Within PBEsol on HSE06 geometries, an oxygen monovacancy (VO) in m-zirconium(IV) oxide (charge +1, spin 1/2, on the O site with 3 Zr at a mean 2.09 Å, about C1 symmetry, nucleus: Zr with 6 O at 2.04 to 2.26 Å, 3.47 Å from the atom with the most spin) (remark: not checked against measurements) is found to have a quadrupole coupling eQVzz/h of ⁹¹Zr of -43.1 MHz.